Crystal	Space group	Method	Mean distance from Lu to its 4 nearest neighbours [Å]	Mean distance from Y to its 4 nearest neighbours [Å]
YLu<sub>3</sub>Zn<sub>4</sub>P<sub>4</sub>O<sub>4</sub>	Pm, monoclinic	r²SCAN	2.258	2.294